Computed values

Crystal  System  Functional  Remark  ΔE_coads, both molecules before reaction, negative if bound [eV]  Energy of the separated products relative to the separated reactants [eV]  E_rxn at the preferred site among those considered (non-interacting reactants to non-interacting products) [eV]  net energy change for adsorption plus surface reaction, starting from separated reactants and excluding product desorption [eV]  Desorption energy of the gas-phase product [eV]
OH-terminated α-cristobalite SiO2(101) with 4.9 OH nm⁻² as single silanols  reaction O-H* + GeCl4 + NMe3 → O-GeCl3* + NMe3·HCl (first ligand exchange), periodic cell with a 1.63 nm² cross section  rev-vdW-DF2//r2SCAN+rVV10  not checked against measurements  -1.35  -0.45  -0.67  -1.63  1.18